compound; system; method; remark; result
Ti substituting for Sc at the coincidence interface of Al3Sc(111) with N-terminated wurtzite AlN(000-1); one solute atom per 1.16 nm², matched at 4:13 surface cells, rotated by 13.9°, AlN strained by 3.2% and 3.2%; r2SCAN; "not checked against measurements; an idealized interface, with no sites tried inside the AlN"; segregation energy from a substitutional site in bulk Al3Sc (negative if bound) (most stable site) 0.06 eV
W substituting for Sc at the coincidence interface of Al3Sc(111) with Ti(0001); one solute atom per 0.87 nm², matched at 1:4 surface cells, rotated by 0°, Ti strained by -1.6% and -1.6%; PBEsol; "not checked against measurements; an idealized interface, with no sites tried inside the Ti"; segregation energy from a substitutional site in bulk Al3Sc (negative if bound) (most stable site) -1.11 eV
cobalt substituted for aluminum at the coincidence-site-lattice (CSL) interface of Al3Sc(111) and Ru(0001); solute on the most open Al site, 0.87 nm² per solute atom, 3:13 surface-cell match, 16.1° rotation, Ru strain 2.7% and 2.7%; r2SCAN; "not checked against measurements; an idealized interface, with no sites tried inside the Ru"; segregation energy from a substitutional site in bulk Al3Sc (negative if bound) 0.19 eV
W substituting for Al at the Σ3 (112)[1-10] symmetric tilt grain boundary in L1_2 Al3Sc; Al substitutional site, 0.4 Å off the boundary plane, 1 solute/1.64 nm²; r2SCAN; "not checked against measurements; the solute relaxes over 1 Å off that site"; segregation energy from a substitutional site in bulk Al3Sc (negative if bound) -0.69 eV